compound & space group & method & result & experimental value \\
\hline
NaC & I41/acd & PBE0@PBE & calculated smallest valence-to-conduction band gap at the same k-point 5.498 eV & - \\
B3 silver bromide & - & DFT-PBEsol & theoretical density 5.397 g/cm³; mean nearest-neighbour (NN) spacing 2.657 Å; a-axis length 6.136 Å; mean distance between the bromine site and the 4 closest atoms 2.657 Å & AgBr (Fm-3m): density 6.47 g/cm³ (single crystal, 293 K) \\